* Ti<sub>4</sub>SbN<sub>2</sub>S (11-20) (P-6m2), t<sub>film</sub> = 6.4 Å: PBEsol WF 3.8 eV
* V4CrCo (P4/mmm), (110) surface, 4.1 Å film: r2SCAN+rVV10 WF 4.6 eV